laurionite-type Sr(OH)I, free carriers (electrons) by HSE06 with spin–orbit coupling => thermopower S with 1e+18 carriers/cm³ at 600 K -433 μV K⁻¹, thermopower S with 1e+19 carriers/cm³ at 600 K -240 μV K⁻¹, thermopower S with 1e+20 carriers/cm³ at 600 K -88 μV K⁻¹